Simulation summary

crystal  space group  method  formation energy from the elements [eV per atom]  expt.
lanthanum palladium antimonide LaPdSb2  P4/nmm  rev-vdW-DF2  -0.89  -
α-quartz SiO2  P3221  r2SCAN+rVV10  -3.06  formation enthalpy = -911 kJ/mol (α-quartz, 298 K)